[MACE-MPA-0 (machine-learned potential)] ScBN2 (space group P4/mmm) (remark: without LO-TO splitting): highest optical phonon frequency at Γ = 595 cm-1